According to PET-OMat-S (machine-learned potential), a (010)-oriented orthorhombic CoCuSi2 surface (space group Pmn21, no. 31) (5.2 Å thick) has a surface energy of 1.66 J/m2.